Simulation summary

La2Mo2Al2C (C2/m) was studied in BLYP, where its theoretical band gap equals 0.00 eV.
Within r2SCAN+rVV10, GeSe3 (P2_1/m) is found to have a mean distance from the Ge site to its 6 nearest neighbours of 2.815 Å.
Within LDA, Pb3Cl4Br2 (P-3m1) is found to have a theoretical band gap of 2.77 eV.
Ag2CO3 (P21/m) was studied in LDA, where its theoretical smallest direct gap equals 1.110 eV.
Within LDA, CaVIrGe2 (I-4m2) (remark: without LO-TO splitting) is found to have a highest zone-center phonon of 300 cm⁻¹.
Within HISS, TiMoSi2C4 (P3m1) is found to have a density of states within about 0.2 eV of the Fermi level of 0.124 states/eV per atom.
PbSnTe2 (Amm2) was studied in r2SCAN+rVV10, where its theoretical band gap equals 0.36 eV.
Within PBEsol, In3GaTe3Se (Cm) (+0.75% uniaxial strain along [010]) is found to have a density of states within about 0.2 eV of the Fermi level of 0.418 states/eV per atom, an energy relative to the unstrained cell of 0.165 meV/atom and a uniaxial stress, positive in tension of 0.295 GPa.
Eu2O2S (P-3m1) was studied in LDA (VWN), where its density of states within about 0.2 eV of the Fermi level equals 1.920 states/eV per atom, its spin polarisation near the Fermi level equals 100 % and its largest spin moment on one atom equals 6.139 μB.
Within HSE06, RbMgAgTe2 (I-4m2) is found to have a volume of 32.6 Å³ per atom.
Within r2SCAN-L, MnFe2PdCo2 (P4mm) is found to have a density of states within about 0.2 eV of the Fermi level of 0.689 states/eV per atom, a spin polarisation near the Fermi level of -59.69 % and a largest spin moment on one atom of 3.726 μB.
Within rigid-ion Morse (force field), Sn3GeO8 (Immm) (biaxial ε_∥ = -2.4%, (001) plane) is found to have an energy relative to the unstrained cell of 24.68 meV/atom and a mean in-plane stress, positive in tension of -15.32 GPa.
Fe7Pd9 (I4/mmm) was studied in PBEsol (remark: not the ground state), where its theoretical band gap equals 0.00 eV.
Within rMS-RPBEl, MgTiZnGa (Pmmm) is found to have a volume of 16.5 Å³ per atom.
TaMo3Pt2Co2 (Fmm2) was studied in r2SCAN+rVV10, where its density of states within about 0.2 eV of the Fermi level equals 0.547 states/eV per atom.
Within PBEsol, SrMoS4 (I4_1/amd) (biaxial ε_∥ = +1.5%, (001) plane) is found to have an electron effective mass of 0.54 electron masses.
CsVCl6 (R-3m) was studied in HSE06, where its theoretical band gap equals 1.93 eV.
Within r²SCAN, Cr4Al11 (P-1) (under 4 GPa pressure) (remark: doubtful: the cells may differ in a second way, such as a distortion that only some of them made, so their differences needn't come from the stated change) is found to have a longest distance from Cr to its first shell of neighbours of 2.865 Å and a change in volume of -4.606 %.
C6H14Fe2N4O4Se2 (P-1) was studied in rVV10 (remark: without LO-TO splitting), where its highest zone-center phonon equals 3052 cm⁻¹.
Within r²SCAN, YRuAu (Imma) (remark: doubtful) is found to have a lattice constant b of 5.561 Å and a mean distance from the Au site to its 6 nearest neighbours of 2.758 Å.
Within HSE06, Na2GaBO4 (I-4) is found to have a theoretical band gap of 5.67 eV.
Within MACE-MPA-0 (machine-learned potential), Ta3NbW2Pt2 (Pmm2) is found to have a volume of 17.0 Å³ per atom.
Ca4TeSF4 (Cmmm) (ε_[010] = +2.4%, uniaxial) was studied in PBEsol, where its volume equals 18.0 Å³ per atom.
LiCuAg2Cl4 (Pmm2) was studied in r²SCAN, where its energy relative to the I-42m order equals -0.018 meV/atom.